Simulation summary

| compound | space group | method | bare conduction-electron plasma energy Ep [eV] | lowest bare plasma energy over all polarisations [eV] | lowest plasmon frequency [eV] | plasmonic figure of merit −ε′/ε″ at 633 nm | solar absorptance αs (opaque) [%] | visible light transmittance of a 10 nm film [%] |
|---|---|---|---|---|---|---|---|---|
| Co5Zn | P-62m | r²SCAN | 6.29 | 6.14 | 14.15 | 0.52 | 30 | 18 |